rev-vdW-DF2 gives the band of the rock of SbH2 bonded to Si (one mode per cell) at the reacting site after the step SbH3(g) → SbH2* + H* (at the two atoms of one dimer (bare Si and bare Si)) on (2×1) reconstruction of clean Si(001) (cell area 2.4 nm²) (remark: the product may have lower forms) a harmonic normal-mode frequency of 514 cm-1.